{"compound": "Sr2PbS3", "space_group": "Immm", "method": "WC", "atomic volume [Å³/atom]": 26.7}